{"compound": "hexagonal GaN", "system": "Mn-O pair (MnGa–ON), charge +1, spin 2, about Cs symmetry, nucleus: Mn with 3 N at 1.93 to 1.94 Å and 1 O at 2.15 Å, part of the defect and with the most spin", "method": "HSE06", "remark": "not checked against measurements", "nuclear quadrupole coupling constant of ⁵⁵Mn [MHz]": 68.5, "ηQ": 0.50}